Simulation summary

ABW-type RbAlSiO4, Ti_{Al}, in the growth limit that most favours this defect by r²SCAN with HSE06 band edges => defect formation energy at mid-gap -0.66 eV
MnRh2Pt (P4/mmm, #123) by r²SCAN + SOC => magnetic anisotropy constant K 0.76 MJ/m³, MAE 0.27 meV per magnetic atom
MnRh6Ga (P4/mmm, #123) by r²SCAN + SOC => magnetic anisotropy constant K -0.51 MJ/m³, MAE -0.35 meV per magnetic atom
GaSb(100)/InGaSb2(001) [zincblende (100)] heterojunction, fit 4 by r²SCAN+rVV10 with HSE06 band edges (remark: not checked against measurements) => valence band offset of GaSb with respect to InGaSb2 -0.06 eV
Sc4RuPt2 (R-3m, #166) by r2SCAN => principal component of the electric field gradient at the platinum site -4.67 ×10²¹ V/m², ηQ(Pt) 0.00
Ru2Ge3 (P-4c2), on the r2SCAN structure by G0W0@r²SCAN => calculated energy band gap 0.6 eV [measured: band gap = 0.34 eV (tetragonal (high-temperature), high-temperature phase, from resistivity, resistivity vs temperature)]
BaAg2VSeS3 (P1) by r2SCAN => one-dimensional r.m.s. amplitude of vibration of silver atoms at 0 K 0.056 angstrom, one-dimensional r.m.s. amplitude of vibration of barium atoms at 0 K 0.044 angstrom, one-dimensional r.m.s. amplitude of vibration of vanadium atoms at 0 K 0.047 angstrom, one-dimensional r.m.s. amplitude of vibration of selenium atoms at 0 K 0.048 angstrom, one-dimensional r.m.s. amplitude of vibration of sulfur atoms at 0 K 0.059 angstrom
LaMn3Ga4O12 (Im-3, #204), at 300 kelvin by r²SCAN+U => median MFP of heat-carrying phonons 110 nm, κ-weighted median phonon speed 3.8 km/s, median lifetime of heat-carrying phonons 25 ps